formula	space group	system	measured	functional	remark	result
stannite ZnAg2SnTe4	-	-	-	r²SCAN	-	lowest zone-center optical phonon frequency (negative if imaginary) 33.84 cm⁻¹
tetragonal VIr2Zn	P4/mmm, No. 123	-	-	GGA-PBEsol	-	density of states within about 0.2 eV of the Fermi energy 0.750 states/eV per atom; mean magnitude of the group velocity on the Fermi surface 5.055 10⁵ m/s; Hill shear modulus 104.3 GPa; Hill-averaged Young's modulus 274.9 GPa; elastic stiffness c11 433.9 GPa; elastic stiffness c12 131.5 GPa
L12 CrPt3	Pm-3m, No. 221	-1.5% biaxial strain in the (001) plane	unstrained CrPt3 (Pm-3m): ordered moment 2.22 μB (for Cr, 300 K, ordered alloy)	DFT-LDA	-	density of states within about 0.2 eV of the Fermi energy 1.128 states/eV per atom; spin polarisation in the vicinity of the Fermi level 59.10 %; largest atomic spin magnetic moment 2.625 Bohr magnetons; total energy per atom referenced to zero strain 8.223 meV atom⁻¹; mean biaxial stress (tension positive) -6.712 GPa
RbSrH2F	P4/mmm	-	-	HSE	-	average volume per atom 21.9 Å3/atom
rhombohedral ZnGaAsS	R3m, No. 160	+1.5% biaxial strain in the (0001) plane	-	GLLB-SC	-	computed minimum vertical band gap 1.679 eV
hexagonal Ti4GaSnN2	P-6m2, No. 187	-	-	GGA-PBEsol	-	elastic stiffness c33 290.8 GPa; elastic stiffness c44 115.4 GPa; ν (Hill average) 0.252; longitudinal wave velocity of the polycrystalline aggregate 6.837 km/s; speed of sound (shear waves, polycrystal) 3.936 km/s; θD from the mean sound velocity 548.9 K
tetragonal Rb2HgGeSe4	I-42m, No. 121	-1.5% biaxial strain in the (100) plane	-	rSCAN	-	average volume per atom 29.4 Å3/atom
monoclinic Mg2PbI6	C2/m, No. 12	-	-	r2SCAN+rVV10	-	volumetric mass density 5.017 g/cc; avg. NN distance rNN 2.962 Å; lattice parameter a 18.45 Å; lattice parameter b 4.259 Å; c 8.759 Å; β angle of the conventional unit cell 102.0 degrees
Cu2BeSiS3Se	Cm	-	-	GGA-PBEsol	-	electron band mass 0.40 mₑ
cubic MgYAg2	Fm-3m, No. 225	-	-	HSE	doubtful: it includes the strain energy of another functional's geometry	ΔHf -0.30 eV atom⁻¹
tetragonal ordered W0.5Mo2.5Al	P-4m2, No. 115	-	-	GGA-PBEsol	-	intrinsic resistivity at 300 K 20.8 μΩ-cm
AlAg2InO4	P-3m1	-	-	r²SCAN	-	computed band gap 1.15 eV
monoclinic Ta5Ru	C2/m, No. 12	+1.5% uniaxial strain along [010]	-	HSE	-	computed band gap 0.00 eV
CuSnS3	R-3	-2.25% uniaxial strain along [0001]	-	rVV10	-	lowest zone-center optical phonon frequency (negative if imaginary) 55.03 cm⁻¹
In4GeBi2S	I-42m	-	-	GGA-PBEsol	-	average volume per atom 32.5 Å3/atom
orthorhombic BaLaAgS3	Cmcm, No. 63	-3% uniaxial strain along [001]	-	HSE	-	lattice parameter a 4.268 Å; lattice parameter b 13.93 Å; c 10.47 Å; volumetric mass density 5.121 g/cc; avg. NN distance rNN 2.692 Å; smallest first-neighbour distance of sulfur 2.519 Å